Computed values

DFT (r2SCAN) predicts that La5PSe4 (I4/mmm) has a DOS within ~0.4 eV of E_F of 0.520 states/eV per atom.

DFT (r2SCAN) gives a Ge-on-Ga substitution (site 3 of 3) in intermetallic Sr2Ga3 (C2/c) (1 in every 18 substituted) a DOS within ~0.4 eV of E_F of 0.491 states/eV per atom.

SCAN+rVV10 gives Mo substituting for Ti in MoSi2-type Ti2Pd (I4/mmm) (1 in 18) a DOS within ~0.4 eV of E_F of 0.756 states/eV per atom.

DFT (r2SCAN) gives neptunium disilicide (C2/c) (remark: doubtful: the cell isn't fully relaxed) a DOS within ~0.4 eV of E_F of 0.696 states/eV per atom and a highest spin moment of any atom of 3.730 μB.

hybrid DFT (HSE06) gives a Ga-on-Si substitution (site 4 of 4) in cobalt palladium silicide (CoPd3Si4) (Pm) (1 in every 16 substituted) a DOS within ~0.4 eV of E_F of 0.171 states/eV per atom.

DFT (PBEsol) gives a neutral Ti-on-Ta antisite (site 3 of 3) in Ta3TiC3Si (Cm) (24-atom cell) a DOS within ~0.4 eV of E_F of 0.326 states/eV per atom.

DFT (LDA) predicts that a neutral missing Ge atom (site 1 of 6) in tin germanide (SnGe6) (R-3m) (42-atom simulation cell) has a DOS within ~0.4 eV of E_F of 0.169 states/eV per atom.

DFT (PBEsol) gives neutral Nb on the Co site in intermetallic Nb2RhCo (P4/mmm) (32-atom simulation cell) a DOS within ~0.4 eV of E_F of 0.944 states/eV per atom.

DFT (PBEsol) gives a S-on-Te substitution in GaSiTe4 (I-4) (1 in every 20 substituted) a DOS within ~0.4 eV of E_F of 0.508 states/eV per atom.

r2SCAN+D3(BJ)+SOC predicts that titanium (P6/mmm) has a DOS within ~0.4 eV of E_F of 0.999 states/eV per atom.

DFT (LDA) predicts that intermetallic RaMn2Bi2 (I4/mmm) has a DOS within ~0.4 eV of E_F of 0.453 states/eV per atom and a highest spin moment of any atom of 3.532 μB.

rVV10 predicts that a neutral missing Pt atom (site 1 of 2) in tantalum titanium platinum selenide (Ta2TiPt2Se10) (P1) (30-atom simulation cell) has a DOS within ~0.4 eV of E_F of 0.389 states/eV per atom.

hybrid DFT (HSE06) gives an In-on-Ag substitution in intermetallic Ba4Rh2Ag (I-42d) (1 in every 4 substituted) a DOS within ~0.4 eV of E_F of 0.402 states/eV per atom.

DFT (LDA) predicts that intermetallic V6FeIr (Pm-3) has a DOS within ~0.4 eV of E_F of 0.841 states/eV per atom.

vdW-DF gives neutral La on the Pd site in intermetallic La2Pd2In (P4/mbm) (30-atom simulation cell) a DOS within ~0.4 eV of E_F of 0.738 states/eV per atom.

TM predicts that ordered TaMoSe2.5Te1.5 (P1) has a DOS within ~0.4 eV of E_F of 0.400 states/eV per atom.